Simulation summary

Compound  Case  Method  Final-state length of the newly formed Ge–H bond [Å]
(111)-oriented germanium in which every top surface atom carries one H atom  etch step (*Ge)SiF3 + HCl(g) → *GeH + SiClF3(g) (HCl breaking the last Si-Ge back bond), 1.25 nm² surface cell  r²SCAN+rVV10  1.54